Crystal  Space group  System  Method  Remark  Result
orthorhombic Ga₂Al₃As₃Sb₂  Imm2  -  DFT-r2SCAN  -  effective mass of electrons 0.13 mₑ
TiSnTe4  P3m1  +1.5% biaxial strain in the (0001) plane  r²SCAN+rVV10  -  mean atomic volume 30.8 Å³/atom
rhombohedral CsTlO₂ (cesium thallium oxide)  R3̄m  under biaxial strain of -1.5% in the (0001) plane  DFT-PBEsol  without LO-TO splitting  ω_max(Γ) 412 cm-1
orthorhombic NaIn₂Cl₃ (sodium indium chloride)  Immm  -  EV93  -  effective mass of electrons 0.49 mₑ